Compound, Space group, Theory, Bulk modulus B_0 [GPa]
monoclinic magnesium niobate (MgNb2O6), "C2/m, #12", PBEsol, 111
SnSeS, Pnma, r2SCAN+rVV10, 51